crystal & symmetry & method & result \\
\hline
Ru4PdAl5 & P4/mmm & r2SCAN meta-GGA & wavelength (dip in reflectance) 540 nm; reflectance (dip in reflectance) 34 % \\
ScGaAl$_{6}$ & Cmmm & r2SCAN meta-GGA & quadrupole coupling size (Ga) 19.5 MHz; highest NQR line (Ga) 9.79 MHz \\
Tl3TiOF5 & P1 & r2SCAN meta-GGA & energy above hull 0.0 meV/atom; cohesive energy 4.42 eV/atom; density 7.00 g/cm³; formation energy with spin-orbit coupling -2.546 eV/atom \\
Cu$_{4}$CrTe$_{4}$ & I$\bar{4}$2m & r2SCAN+SOC & magnetic anisotropy constant -0.72 MJ/m³; magnetic anisotropy energy -0.95 meV per magnetic atom; spin magnetisation 0.14 T \\
ordered LaNi$_{2}$Ge$_{1.5}$Si$_{0.5}$ & P$\bar{4}$m2 & r2SCAN meta-GGA & unscreened plasma energy of free electrons 4.24 eV; least unscreened plasma energy over polarisations 3.03 eV; lowest plasmon 15.34 eV; sunlight absorbed by an opaque piece 44 %; daylight through a 10 nm film 34 %; width of hyperbolic range 0.00 eV \\
CsAgF$_{2}$ & Cmcm & r2SCAN meta-GGA & nearest neighbours (Ag–F) 2.28 Å; nearest neighbours (Cs–F) 3.01 Å \\
DyTiO$_{3}$Cl & C2/m & r2SCAN meta-GGA & mean Bader charge (Dy) 2.20 e; mean Bader charge (Ti) 2.34 e; mean Bader charge (O) -1.26 e; mean Bader charge (Cl) -0.77 e \\
Zr4GeC3 & P63/mmc & r2SCAN meta-GGA & plasma frequency 4.31 eV; rms Fermi velocity 6.58 ×10⁵ m/s; resistivity times mean free path 18.4 ×10⁻¹⁶ Ω m²; lowest plasma frequency 4.14 eV; highest plasma frequency 4.39 eV; resistivity times mean free path along best axis 17.4 ×10⁻¹⁶ Ω m² \\